DFT results

* diamond cubic Si (Fd-3m), Al on Si's site next to a vacancy of Si, charge -2, spin 1/2, about C2h symmetry, nucleus: Si with 3 Si at 2.35 to 2.41 Å and 1 Al at 2.70 Å, 3.62 Å from the atom with the most spin, mean of 2 alike: DD-PBE0 on HSE06 geometries integrated spin magnetization in the atom's Voronoi volume 0.000 electrons